With DFT-LDA, we obtain for C4H7I2NS2 (space group Cc) (at 2.5 GPa) (remark: doubtful) a mean electron mass of 7.05 m_e.
With HSE06+D3(BJ), we obtain for Sb8Se5STe6 (space group Cm, No. 8) (uniaxial [100] strain of -1.5%) a calculated smallest direct gap of 0.572 eV.
With MACE-MPA-0 (machine-learned potential), we obtain for ordered Rb0.5Cs2.5As (space group P3m1, No. 156) a lowest optical phonon at the zone centre (negative if imaginary) of 24.50 cm⁻¹.
Calculations on C5H9NO6S (space group P-1, No. 2) (uniaxial [001] strain of +1.5%) with rVV10 (remark: doubtful) yield a hole mass (harmonic mean over directions) of 5.110 m_e.
Calculations on TlAsP2S6 (space group P2_1, No. 4) with MN15 yield a calculated band gap of 4.10 eV.
Calculations on Y5Mn3Sb8 (space group R-3m, No. 166) with PBEsol+DMFT yield a largest lasting moment of a d shell in the paramagnet of 3.952 μB and a largest instantaneous moment of a d shell of 4.044 μB.
Calculations on Zr2BC (space group Cmcm, No. 63) (lattice fixed to that of Zr2BN) with rev-vdW-DF2 yield a density of states within about 0.2 eV of the Fermi level of 0.353 states/eV per atom.
Calculations on Pt2GeSi (space group P4/nmm) with r2SCAN meta-GGA yield a volume of 15.3 Å³/atom.
Calculations on TiMnCo4Sn2 (space group P4/nmm) with SevenNet-0 (machine-learned potential) yield an energy of formation of -0.25 eV/atom.
With PBE+U, we obtain for NaMnSnO4 (space group Cmcm, No. 63) a lattice constant a of 5.822 Å, a lattice constant b of 9.278 Å and a lattice constant c of 6.824 Å.
With WC, we obtain for D022 VAl3 (space group I4/mmm) (+1.2% shear strain between [100] and [001]) a density of states within about 0.2 eV of the Fermi level of 0.249 states/eV per atom and a mean Fermi velocity of 1.997 10⁵ m/s.
With evGW0@r²SCAN, we obtain for SeO3 (space group P-42_1c, No. 114) a calculated smallest direct gap of 5.940 eV.
Calculations on In2AlF6 (space group C2/m) with SevenNet-0 (machine-learned potential) yield a lowest optical phonon at the zone centre (negative if imaginary) of 30.35 cm⁻¹.
Calculations on Sn5Si8C (space group R3m) with DFT-LDA yield an energy of formation of 0.40 eV/atom.
With rev-vdW-DF2, we obtain for TiMoSe2Te2 (space group P3m1, No. 156) (+1.6% equibiaxial strain in (0001)) (remark: doubtful: the average over energy may be far from the value at the Fermi level itself, and can even change the other way) a density of states within about 0.2 eV of the Fermi level of 0.346 states/eV per atom.
Calculations on CoNi (space group P4/nmm) with PBEsol+DMFT yield a largest lasting moment of a d shell in the paramagnet of 0.930 μB, a largest instantaneous moment of a d shell of 1.658 μB and a mass enhancement of the quasiparticles of 2.377.
With HSE06 hybrid DFT, we obtain for V4Co5Sb5 (space group I-4, No. 82) a calculated smallest direct gap of 1.731 eV.
With DFT (PBEsol), we obtain for LaFeO3 (space group R-3c, No. 167) a density of 7.203 g/cm³, a mean distance to the nearest neighbour of 2.035 Å, a lattice constant a of 5.442 Å, a lattice constant c of 13.09 Å and a mean distance from the La site to its 6 nearest neighbours of 2.576 Å. Experimentally, LaFeO3 (orthorhombic perovskite, Pbnm setting, Pnma) has a density of 6.656 g/cm³ (X-ray density).
Calculations on PbHg4SeTe4 (space group Imm2, No. 44) with PET-OMat-S (machine-learned potential) yield an energy of formation of -0.19 eV/atom.
With DFT-LDA, we obtain for In3PAsSb (space group Pm, No. 6) (-2% equibiaxial strain in (001)) a volume of 27.9 Å³/atom.
With r2SCAN meta-GGA, we obtain for Cs2Cu2HfSe4 (space group P1, No. 1) an energy relative to the C222 order with 100% unlike pairs of 103.9 meV/atom.
Calculations on CdHgZn2Se4 (space group Pm, No. 6) with r2SCAN meta-GGA yield a bulk modulus of 57 GPa.
Calculations on BiGaSeO6 (space group P312, No. 149) (lattice fixed to that of BiGaTeO6) with DFT (PBEsol) (remark: doubtful) yield a mean electron mass of 0.47 m_e.
Calculations on Pt2NiAl3 (space group P-4m2) (at 12 GPa) with HSE06 hybrid DFT yield a density of states within about 0.2 eV of the Fermi level of 0.338 states/eV per atom.